DFT results

Task: estimate the DFT-r2SCAN result for Y3GaO (Cmcm).
Answer: bulk modulus B 86 GPa

Task: estimate the DFT-r2SCAN result for calcite-type TiBO3.
Answer: bulk modulus B 192 GPa

Task: estimate the DFT-r2SCAN result for LaPt2Ge3 (I4/mmm).
Answer: net magnetization 0.00 μB/atom

Task: estimate the HSE06 with spin-orbit coupling where it matters, averaged at 300 K, over all directions result for ordered In0.125Ga0.875As (F-43m).
Answer: ⟨m_h*⟩ (HSE06) 0.41 m_e